r²SCAN gives Gd$_8$O$_{19}$Ti$_4$ in P$\bar{1}$, triclinic (remark: the magnetic order is undecided) a largest local moment of 6.88 μB, a saturation magnetisation μ_0M_s of 0.00 T and an energy change from FM to the most stable non-FM ordering of -3 meV per magnetic atom.
r²SCAN gives the Al$_3$AsS$_2$Si$_2$(01$\bar{1}$6) surface in P3m1, trigonal (remark: perhaps lowered by a distortion) a surface energy γ of 0.8 J/m².
r²SCAN gives La$_2$Lu$_3$MoSb$_2$Y in Pmm2, orthorhombic a mean atomic volume of 30 Å³/atom.
r²SCAN predicts that Bi$_5$La$_3$O$_{12}$ in I$\bar{4}$3m, cubic has a bulk modulus of 55 GPa.